r²SCAN+rVV10 run on clean GaN (11-20), reaction Si (adatom) + Ga (top layer) → Si (top layer) + Ga (adatom) (incorporation of an adatom), 1.14 nm² simulation cell finished: Bader charge of the Si atom (as an adatom) = 0.71 e, Bader charge of the Si atom (in the top layer) = 3.00 e